Calculated properties

Compound, Space group, Case, Method, Remark, Bethe–Salpeter O 1s photoabsorption cross section at the lowest-energy peak [Mb]
HoZnAsO, R3̄m, -, the Bethe-Salpeter equation for an X-ray absorption spectrum (on r2SCAN's bands), -, 1.52
Ag₂(NO₃)Cl, Pnma, -, the Bethe-Salpeter equation for an X-ray absorption spectrum (on r2SCAN's bands), at one of O's 2 sites, 2.25
Dy₃BiO₃, C2/m, "element: O, site: O2", the Bethe-Salpeter equation for an X-ray absorption spectrum (on r2SCAN's bands), at one of O's 3 sites, 1.44
Tl₃PO₄, P6₃, -, the Bethe-Salpeter equation for an X-ray absorption spectrum (on r2SCAN's bands), -, 1.42
alumotantite (AlTaO₄), -, -, the Bethe-Salpeter equation for an X-ray absorption spectrum (on r2SCAN's bands), at one of O's 2 sites, 1.57
ThTi2O6, C2/m, -, the Bethe-Salpeter equation for an X-ray absorption spectrum (on r2SCAN's bands), at one of O's 3 sites, 1.55
CaPtO3, Cmcm, "element: O, site: O1", the Bethe-Salpeter equation for an X-ray absorption spectrum (on r2SCAN's bands), at one of O's 2 sites, 2.62
K3Ca(HPO4)(PO4), Cm, -, the Bethe-Salpeter equation for an X-ray absorption spectrum (on r2SCAN's bands), -, 2.75
ZnH₂Se₂O₈, P2₁/c, -, the Bethe-Salpeter equation for an X-ray absorption spectrum (on r2SCAN's bands), at one of O's 4 sites, 3.18
Y₂ZrO₅, Pnma, -, the Bethe-Salpeter equation for an X-ray absorption spectrum (on r2SCAN's bands), at one of O's 4 sites, 1.40
CaAlTaO5, C2/c, -, the Bethe-Salpeter equation for an X-ray absorption spectrum (on r2SCAN's bands), at one of O's 3 sites, 1.36
Ge₃Sb₂O₉, P6₃/m, -, the Bethe-Salpeter equation for an X-ray absorption spectrum (on r2SCAN's bands), at one of O's 2 sites, 2.22
Ga₃O₃(PO₄), R3m, -, the Bethe-Salpeter equation for an X-ray absorption spectrum (on r2SCAN's bands), -, 2.39
Y₂Hf₂O₇ pyrochlore, -, -, the Bethe-Salpeter equation for an X-ray absorption spectrum (on r2SCAN's bands), at one of O's 2 sites, 0.75
NaSr₃SbO₆, R3̄c, -, the Bethe-Salpeter equation for an X-ray absorption spectrum (on r2SCAN's bands), -, 1.34
Nd₂HgO₄, C2/m, -, the Bethe-Salpeter equation for an X-ray absorption spectrum (on r2SCAN's bands), at one of O's 4 sites, 1.65
PbZrO₄, P2/c, -, the Bethe-Salpeter equation for an X-ray absorption spectrum (on r2SCAN's bands), at one of O's 2 sites, 1.26
NOF, P2₁2₁2₁, -, the Bethe-Salpeter equation for an X-ray absorption spectrum (on r2SCAN's bands), -, 4.99
Y₃InO₆, R3̄, -, the Bethe-Salpeter equation for an X-ray absorption spectrum (on r2SCAN's bands), at one of O's 2 sites, 2.29
ZnRe₂O₈, P3̄m1, -, the Bethe-Salpeter equation for an X-ray absorption spectrum (on r2SCAN's bands), at one of O's 2 sites, 3.42
Ba5Bi2O2, C2/m, element: O, the Bethe-Salpeter equation for an X-ray absorption spectrum (on r2SCAN's bands), -, 1.28
La2SnO5, C2/c, -, the Bethe-Salpeter equation for an X-ray absorption spectrum (on r2SCAN's bands), at one of O's 5 sites, 2.04
SrAlTaO₅, C2/c, -, the Bethe-Salpeter equation for an X-ray absorption spectrum (on r2SCAN's bands), at one of O's 3 sites, 1.33
perovskite SrBiO₃, -, "element: O, site: O3", the Bethe-Salpeter equation for an X-ray absorption spectrum (on r2SCAN's bands), at one of O's 3 sites, 1.39
BaSr4O5, R-3m, -, the Bethe-Salpeter equation for an X-ray absorption spectrum (on r2SCAN's bands), -, 1.62
Ce3Th4O14, C2/m, -, the Bethe-Salpeter equation for an X-ray absorption spectrum (on r2SCAN's bands), at one of O's 4 sites, 1.15
PrVO4, I41/amd, -, the Bethe-Salpeter equation for an X-ray absorption spectrum (on r2SCAN's bands), -, 2.03
Ba₂HfO₄, I4/mmm, -, the Bethe-Salpeter equation for an X-ray absorption spectrum (on r2SCAN's bands), at one of O's 2 sites, 2.18
Ga₂MoO₆, P4₂/mnm, -, the Bethe-Salpeter equation for an X-ray absorption spectrum (on r2SCAN's bands), at one of O's 2 sites, 1.46
Bi₂Si₃O₉, P6₃/m, -, the Bethe-Salpeter equation for an X-ray absorption spectrum (on r2SCAN's bands), at one of O's 2 sites, 1.43
ZnHPO₄·H₂O, P1̄, -, the Bethe-Salpeter equation for an X-ray absorption spectrum (on r2SCAN's bands), at one of O's 5 sites, 2.47
Rb₂BaO₂, P2₁/c, -, the Bethe-Salpeter equation for an X-ray absorption spectrum (on r2SCAN's bands), at one of O's 2 sites, 1.48